Computed values

According to PBEsol, a neutral Ge vacancy (site 1 of 3) in La2Ir3ZnGe4 (space group C222) (30-atom cell) has a near-Fermi-level density of states (DOS, window half-width ≈ 0.4 eV) of 0.524 states/eV per atom.